When gaseous CoH(cod) (name: (1,5-cyclooctadiene)hydridocobalt) is calculated with binary-encounter-Bethe (BEB) theory on Hartree-Fock orbitals with an ωB97M-V threshold (remark: not checked against measurements; a ground state's spin is unsure), the total electron ionization (EI) cross-section maximum is 21.9 Å² and the electron energy at which the ionization cross section peaks is 80 eV.

When an In atom (bonded to 4 O; to 5 O without the defect; 2.20 Å from the defect) at an O vacancy (charge +2; the missing O was bonded to 1 In, 1 Ga and 2 Zn; nearest metals In at 2.2 Å, Zn at 2.3 Å, Ga at 2.5 Å, Zn at 2.6 Å and In at 3.6 Å) in a-In–Ga–Zn–O with cation ratio In:Ga:Zn = 3:2:1 is calculated with r2SCAN (remark: such values missed their lab check, which had only other elements; a learned potential made the glass; includes a lasting rearrangement of the glass; the sign means little, as η is near 1), the C_Q (e²qQ/h) of ¹¹⁵In is 185 MHz and the ηQ is 0.94.